Simulation summary

Formula & Space group & System & Method & Remark & Result \\
\hline
InAs (indium monoarsenide) & F$\bar{4}$3m & coherent twin interface on the (111) plane, rotation twin, 2% biaxial tensile strain in the plane, repeat distance 35 Å & TASK on r²SCAN geometries & not checked against measurements & computed band gap of the perfect crystal 0.408 eV \\
amino-functionalized (001) facet of monoclinic-phase HfO$_{2}$, carrying 3.8 NH$_{2}$ bridges and 3.8 OH bridges per nm² & - & N atom (in C6H18HfN3; bonded to 2 C and Hf; one of 2 alike) of the adsorbed product of the step N-H* + Hf(NMe2)4 → N-Hf(NMe2)3* + HNMe2, 0.95 nm⁻² coverage & HSE06 ΔSCF on r²SCAN+rVV10 geometries & its lab check passed, but had no case like this; the surface is metastable, as it has a lower form; the product may have lower forms & E$_{B}$(N 1s) (adsorbate-free surface E$_{vac}$ = 0, calibrated to one experimental line) 401.88 eV \\
AlN(10$\bar{1}$0) with 1 ML of NH$_{2}$ on Al and 1 ML of H on N (1 ML = one per top-layer atom of that element) & - & surface Al atom (bonded to 4 N; 2.7 Å below the surface's top heavy atom; one of 6 alike) & r²SCAN ΔSCF on r²SCAN+rVV10 geometries & its lab check passed, but had no case like this & Al 2p3/2 binding energy shift relative to the substrate peak 0.15 eV; Al 2p3/2 BE shift from the substrate line (initial-state part only) -0.05 eV; Al 2p3/2 final-state shift vs. the substrate line 0.20 eV \\
*CH$_{3}$OH + *Br → *CH$_{3}$O + *HBr on Mo(111) & - & - & RPBE//rev-vdW-DF2 & not checked against measurements & reaction energy E$_{rxn}$, non-interacting separate adsorbates 1.43 eV \\
MoRhP & Pnma & r2SCAN-relaxed structure, b < a < c & r2SCAN meta-GGA & - & mean Fermi velocity v$_{F}$ 3.09 ×10⁵ m/s \\
one Ti adatom at the A step of Ni(111), the step with a square microfacet & - & - & RPBE & the same calculation in r2SCAN+rVV10 missed its lab check on metal adatoms & adsorption energy at the base of the step, with respect to an isolated atom (negative means binding) -5.709 eV \\
H/Si(111) at a coverage of one H on every top-layer Si atom & - & etch step (*Si)SiH2F + HF(g) + H2O(g) → *SiH + H2O(g) + SiH2F2(g) (HF breaking the last Si-Si back bond, with H2O as the proton's relay), cell area 1.15 nm² & HSE06-D3(BJ)//r²SCAN+rVV10 & not checked against measurements & E$_{coads}$ (both molecules before reaction, negative when bound) -0.77 eV; ΔE$_{rxn}$ with reactants and products at infinite separation -1.03 eV; energy of reaction from infinitely separated reactants to surface-bound products prior to desorption -1.49 eV; E(both gaseous products desorbed) − E(both adsorbed) 0.46 eV \\
aqueous equilibrium [TiO(H2O)5]²⁺ + Cl⁻ + H⁺ ⇌ [TiCl(OH)(H2O)4]²⁺ + H2O & - & - & ωB97M-V/SMD//B3LYP-D4 with 12 explicit outer waters plus a DLPNO-CCSD(T) correction found without them & not checked against measurements, and ωB97M-V/SMD's mean absolute error on binding constants is 1.8 log units & log K$_{eq}$ at 25 °C -7.3 \\